We ran ωB97X-D3(BJ) on the gas-phase ligand exchange SiH2I2 + Al(N(CH3)2)3 → SiH2IN(CH3)2 + Al(N(CH3)2)2I and found that its Si-N distance (new bond in the first product) is 1.70 Å, its Si-N Mayer bond order (new bond in the first product) is 1.20, its Hirshfeld charge on the Si in the first product is 0.32 e, its Al-I distance (new bond in the second product) is 2.46 Å, its Al-I Mayer bond order (new bond in the second product) is 1.13 and its Hirshfeld charge on the Al in the second product is 0.52 e.
When GaN (10-10) surface, bare before adsorption, with 12.2 × 10¹⁴ H atoms/cm² adsorbed (in-plane supercell area: 0.99 nm2) is calculated with r2SCAN+rVV10, the number of broken back bonds in the cell is 0.
When the ligand transfer F* + TiCl4 → Cl* + TiFCl3, which hands Cl to a top Sn atom (originally bonded to 6 F; already with 2 Cl in place of as many F) on SnF$_4$(001) (in-plane supercell area: 1.65 nm2) is calculated with transition-state theory on HSE06-D3(BJ)//r2SCAN+rVV10 (remark: r2SCAN+rVV10 missed its lab check on barriers; a higher saddle may lie on the way; a lower path may exist), the log10 of the rate of crossing the barrier in s⁻¹ (from the gas at 1 Torr, per free site, 150 °C) is -7.0, the log10 of the rate of crossing the barrier in s⁻¹ (from the gas at 1 Torr, per free site, 250 °C) is -5.8, the log10 of the rate of crossing the barrier in s⁻¹ (from the gas at 1 Torr, per free site, 350 °C) is -4.9, the log10 of the rate constant of crossing the barrier in s⁻¹ (from the adsorbed state, 150 °C) is 0.0, the log10 of the rate constant of crossing the barrier in s⁻¹ (from the adsorbed state, 250 °C) is 2.1 and the log10 of the rate constant of crossing the barrier in s⁻¹ (from the adsorbed state, 350 °C) is 3.6.
When InMe3 adsorbed on fluorinated wurtzite ZnO(0001), with 5.6 bridging F per nm² (coverage 0.92 per nm², reacted: split into InC2H6 (on F) and CH3 (on Zn), 1 In-C bond opened) is calculated with rev-vdW-DF2//r2SCAN+rVV10 (remark: not checked against measurements; the slab has an unscreened polarization field; other products may be lower), the reactive adsorption energy from the gas (negative if exothermic) is -1.90 eV.
We ran DFT-r2SCAN on an O atom (bonded to 4 Zn at 1.91 to 2.01 Å) in a-Ga-Zn-O (cation ratio Ga:Zn = 1:2) (pristine, quenched model 4) (remark: such values missed their lab check; a learned potential made the glass; the sign means little, as η is near 1) and found that its quadrupole coupling C_Q of ¹⁷O is -1.71 MHz and its field-gradient asymmetry η is 0.98.
When Al-site Pb in Al1 As4 In3 (No. 215) (ordered phase of the alloy) is calculated with DD-RSH-CAM (remark: this charge state isn't settled), the distance from the Pb atom to its nearest neighbour, As (charge +1) is 2.69 Å and the displacement of the Pb atom from the lattice site (charge +1) is 0.01 Å.
We ran RPBE on diffusion of the interstitial O along the Σ5 (310)[001] symmetric tilt grain boundary in θ-CuAl2 (remark: not checked against measurements) and found that its segregation energy from the same defect in bulk CuAl2 (negative if bound) is -0.16 eV.
We ran harmonic transition-state theory on optB88-vdW//rev-vdW-DF2 on MoO(OH)Br$_2$* → MoO$_2$Br$_2$* + H* on the Si-terminated Mo$_5$Si$_3$(110) surface (remark: the same calculation in rev-vdW-DF2 missed its lab check on barriers; the barrier may be too low, as DFT didn't follow the whole path) and found that its log10 of the forward rate constant in s⁻¹ (200 °C) is 0.1, its log10 of the forward rate constant in s⁻¹ (300 °C) is 2.3, its log10 of the forward rate constant in s⁻¹ (400 °C) is 3.9 and its log10 of the backward rate constant in s⁻¹ (300 °C, per site at unit coverages) is 3.3.
We ran HSE06 on r2SCAN geometries on a hydroxyl's H at interstitial H (charge +1) in non-crystalline In–Ga–Zn oxide with [In]:[Ga]:[Zn] = 4:1:1 (remark: such values missed their lab check, which had only other elements; a learned potential made the glass; some sites aren't minima in HSE06; some sites include a lasting rearrangement of the glass) and found that its size of the quadrupole coupling C_Q of ²H (mean over the 6 sites where its O is bonded to 2 In and 1 Zn) is 0.217 MHz and its size of the quadrupole coupling C_Q of ²H (mean over the 11 sites where its O is bonded to 3 In) is 0.247 MHz.
We ran LAK on r2SCAN geometries on an O atom (bonded to 2 In and 1 Zn; 3.57 Å from the defect) at an O vacancy holding one H (charge +1; as H on metal; the missing O was bonded to 1 In and 2 Ga; nearest metals Ga at 1.9 Å, Ga at 2.2 Å, In at 2.8 Å, In at 3.4 Å and In at 3.5 Å) in non-crystalline In–Ga–Zn oxide with [In]:[Ga]:[Zn] = 3:1:1 (remark: such values missed their lab check; a learned potential made the glass) and found that its quadrupole coupling C_Q of ¹⁷O is 4.95 MHz.
When a Ti atom (bonded to 1 O at 1.98 Å and 5 N at 2.03 to 2.18 Å; 2.9 Å from the defect's centre; in the electrode's outer plane) at N on O's site (0.7 Å outside the electrode's outer plane) in a stack of monoclinic ZrO2(010) between TiN(001) electrodes with 5.5 more O per nm² is calculated with DFT-r2SCAN (remark: one small model of the interface; includes a wider rearrangement of the stack; atoms move off their sites), the Bader charge of Ti (ground state) is 2.08 e.
When the gas-phase protolysis Ta(CH3)3Cl2 + HCOOH → Ta(HCOO)(CH3)3Cl + HCl is calculated with ωB97M-V//ωB97X-D3(BJ), the Eckart tunneling factor at the highest transition state (100 °C) is 1, the Eckart tunneling factor at the highest transition state (200 °C) is 1, the Eckart tunneling factor at the highest transition state (300 °C) is 1 and the Eckart tunneling factor at the highest transition state (400 °C) is 1.
We ran HSE06 on r2SCAN geometries on a Zn atom (bonded to 4 O; 3.51 Å from the defect) at an O vacancy holding two H (charge 0; as two H on metals; the missing O was bonded to 2 Ga and 1 Zn; nearest metals Ga at 1.8 Å, Ga at 1.9 Å, Zn at 2.4 Å, Zn at 2.6 Å and Ga at 3.4 Å) in a-Ga-Zn-O (cation ratio Ga:Zn = 1:1) (remark: such values missed their lab check; a learned potential made the glass; includes a lasting rearrangement of the glass) and found that its quadrupole coupling C_Q of ⁶⁷Zn is -17.2 MHz.
When Cr-substituted GaN in the layered hexagonal phase, kept flat, with Cr at 25% cation-site occupancy (fully relaxed Ga$_{36}$Cr$_{12}$N$_{48}$ supercell, one special quasi-random structure) is calculated with DFT-PBEsol (remark: not checked against measurements; a structure has almost no gap, so the k-mesh may be too coarse; an electronic state is unsure), the energy relative to the wurtzite phase is 286.4 meV per formula unit.
We ran DFT-r2SCAN on V_OH defect (one H inside an O vacancy) in a-In-Sn-Zn-O with In:Sn:Zn = 1:1:1 (n-type limit (E$_F$ at the CBM), references ½O$_2$ and ½H$_2$) (remark: a learned potential made the glass; not checked against measurements) and found that its standard deviation over sites of the formation energy (charge +1) is 0.23 eV.
When SiH$_4$* → SiH$_3$* + H* on Si-terminated PtSi(011) (b < a < c) with 6.3 Cl nm⁻² preadsorbed (periodic surface cell of 1.58 square nanometres) is calculated with RPBE//rev-vdW-DF2 (remark: the surface itself rearranges; the reactant is unbound in this method, so this means little), the activation barrier from the adsorbed reactant is 0.86 eV.
We ran HSE06 + one-dimensional multiphonon theory on Ge on Y's site in cubic Y2O3 (Ia-3) (on the Y site with 6 O neighbours at a mean 2.28 Å, net spin 1 μB at charge -2 and 0 μB at charge -3) (remark: such values missed their lab check badly, and real capture can be far faster) and found that its direct multiphonon capture cross-section at 300 K (electron capture at charge -2) is 8.9e-21 cm², its direct multiphonon capture cross-section at 150 K (electron capture at charge -2) is 3.7e-22 cm², its direct multiphonon capture cross-section at 450 K (electron capture at charge -2) is 4.2e-20 cm², its direct multiphonon capture coefficient at 300 K (electron capture at charge -2) is 1.4e-13 cm³/s and its activation energy of the capture cross-section near 300 K (electron capture at charge -2) is 0.11 eV.
When the Mn-Au pair ($\mathrm{Mn_{i}}$–$\mathrm{Au_{Si}}$) in Si (charge +1, spin 3/2, about C3v symmetry, nucleus: Si with 4 Si at 2.35 to 2.37 Å, 6.08 Å from the atom with the most spin, mean of 6 alike) is calculated with DFT-HSE06 (remark: may be spin-contaminated; sensitive to the k-mesh), the net spin on the atom (in its Voronoi cell) is -0.027 electrons, the net s spin on the atom (in its PAW sphere) is -0.002 electrons, the net p spin on the atom (in its PAW sphere) is -0.011 electrons and the net d spin on the atom (in its PAW sphere) is -0.001 electrons.
When an extra Pt atom in amorphous Ta2N (relaxed from the largest voids, mean over sites) is calculated with RPBE on r2SCAN geometries (remark: not checked against measurements; a learned potential made the glass; an estimate, as the glass settled further at some sites), the solution energy (against bulk Pt) is -0.74 eV.
We ran DD-PBE0 on HSE06 geometries on Pt on Ti's site in tetragonal SrTiO3 (I4/mcm) (charge -1, spin 1/2, about C1 symmetry, nucleus: Ti with 6 O at 1.79 to 2.03 Å, 3.93 Å from the atom with the most spin) (remark: some of the distortion may be the host's own) and found that its net spin on the atom (in its Voronoi cell) is 0.051 electrons.
We ran TASK on r2SCAN geometries on bulk BP (F-43m) in which C substitutes for 6.25% of the B (N_C = 2.7×10²¹ cm⁻³) (regularly spaced neutral dopants, constrained to the pristine r2SCAN cell, no SO coupling) (remark: the same calculation in HSE06 missed its lab check) and found that its calculated change in the band gap on doping (between the host-like band edges) is -0.099 eV.
We ran optB88-vdW//rev-vdW-DF2 on NH$_2$NH* on dmbd-precovered Ru(10-15) (1.2 dmbd/nm²) (1.69 nm² cell, dmbd: 2,3-dimethylbutadiene) (remark: the same calculation in rev-vdW-DF2 missed its lab check on clean surfaces; the clean surface was searched harder than the layer; the clean surface's cell may differ in width) and found that its change in adsorption energy from the clean surface (positive if weaker) is 0.20 eV.
When Si-site Re in zinc-blende SiGe (an ordered alloy, charge 0, spin 1/2, about D2d symmetry, nucleus: Ge with 3 Si at 2.41 Å and 1 Re at 2.42 Å, 2.42 Å from the atom with the most spin, mean of 4 alike) is calculated with r2SCAN on HSE06 geometries, the net spin on the atom (in its Voronoi cell) is -0.009 electrons.
When a Cl atom (bonded to 3 Ti of the surface) of reacted SiMe3Cl (split into C3H7Si (on Ti), 2 × H (on Ti) and Cl (on Ti)) on pristine titanium (0001) substrate (adsorption density 0.84 nm⁻²) is calculated with r2SCAN+rVV10 (remark: other products may be lower), the shortest bond length Cl-Ti (to the surface) is 2.49 Å, the longest bond length Cl-Ti (to the surface) is 2.54 Å and the height above the adsorbate-free surface's top heavy atom is 1.9 Å.